First-principles data

## trigonal CoPd4Ni3 [#156], (11-20) slab, slab thickness = 3.9 Å
r²SCAN results
specific surface energy: 1.9 J/m2

## hexagonal MgV4GaC2 [#187], (11-20) slab, slab thickness = 5.8 Å
GGA-PBEsol results
specific surface energy: 2.8 J/m2